Simulation summary

| Formula | Theory | Remark | Reaction enthalpy at 298 K [eV] |
|---|---|---|---|
| reaction Mo(N(CH3)2)4(g) → Mo(s) + 2 HN(CH3)2(g) + 2 CH3NCH2(g) | ωB97M-V with measured sublimation enthalpies | this method missed its lab check | -0.29 |
| reaction Rh(C2H4)2Cp(g) + 18 H2O(g) → Rh(s) + 9 CO2(g) + 49/2 H2(g) | ωB97M-V with measured sublimation enthalpies | this method missed its lab check | 6.25 |
| gas-to-solid reaction forming one Ru(s) from RuF5(g) and 5/2 CH3CH(CH3)OH(g), with 5/2 CH3C(CH3)O(g) and 5 HF(g) as by-products | ωB97M-V with measured sublimation enthalpies | this method missed its lab check | -4.30 |